Computed values

With r2SCAN, we obtain for LaNi₂Ge₂ in I4/mmm, #139 a plasma energy of 4.57 eV, a √⟨v_F²⟩ of 4.18 ×10⁵ m/s, an electrical resistivity times electron MFP of 11.3 ×10⁻¹⁶ Ω m², a lowest Drude plasma frequency of 4.26 eV, a maximum plasma frequency of 5.12 eV and a ρ0λ along the best axis of 10.0 ×10⁻¹⁶ Ω m².
With r2SCAN+rVV10, we obtain for Tl₂CdUS₄ in P2/m, #10 a number of 5f electrons per uranium atom in filled states of 2.9, an occupied U 5f band centre relative to the VBM of -1.07 eV, a number of 3p electrons per sulfur atom in filled states of 4.6 and an occupied S 3p band centre relative to the VBM of -3.14 eV.
Calculations on Y₆WBi₂ in P6̄2m, #189 with r2SCAN+rVV10 yield a N(EF) with SOC of 0.48 per eV per atom.
With r2SCAN, we obtain for TlRu2(P2O7)2 in P-1 an electron effective mass at 24° from [111̄] of 7.4 m_0 and an electron effective mass at 12° from [11̄1̄] of 13 m_0.
Calculations on Ti3Ru2Sn3 in P-62m with r2SCAN yield a calculated energy band gap of 0.00 eV.
With r2SCAN+rVV10, we obtain for Cs₃GeS₃ in C2/m, #12 a mean Cs Bader volume of 38.4 Å³, a mean Ge Bader volume of 15.4 Å³ and a mean S Bader volume of 36.2 Å³.
Calculations on Sr2Au3InGa4 in P-4m2 with r2SCAN yield an ε2 at 0.5 eV excluding the intraband (Drude) term of 74, an ε2 at 0.75 eV excluding the intraband (Drude) term of 36, an ε2 at 1 eV excluding the intraband (Drude) term of 26, an ε2 at 1.25 eV excluding the intraband (Drude) term of 24, an ε2 at 1.5 eV excluding the intraband (Drude) term of 18 and an ε2 at 2 eV excluding the intraband (Drude) term of 21.
Calculations on LaYPt in P4/nmm with r2SCAN yield an ε2 at 0.5 eV excluding the intraband (Drude) term of 30, an ε2 at 0.75 eV excluding the intraband (Drude) term of 12, an ε2 at 1 eV excluding the intraband (Drude) term of 13, an ε2 at 1.25 eV excluding the intraband (Drude) term of 18, an ε2 at 1.5 eV excluding the intraband (Drude) term of 21 and an ε2 at 2 eV excluding the intraband (Drude) term of 17.